Simulation summary

sodium cadmium bromide (Na2CdBr4) in Cmmm was studied in PBEsol, where its refractive index at 193 nm equals 2.286, its extinction coefficient k at 193 nm equals 1.271 and its mean long-wavelength refractive index equals 1.797. Within r²SCAN, zirconium molybdenum phosphide (ZrMo6P4) in P-6m2 (on the lattice of ZrFe6P4) is found to have an average DOS within approximately ±0.4 eV of the Fermi level of 0.617 states/eV per atom. Within r²SCAN, Fe2Rh4InGa in P4/mmm is found to have a theoretical E_gap of 0.00 eV. silver zinc gallium sulfide (AgZnGaS3) in Cm (+2% biaxial strain in the (001) plane) was studied in PBEsol, where its strain energy E_s equals 4.342 meV per atom and its mean in-plane normal stress in the tension-positive convention equals 1.840 GPa.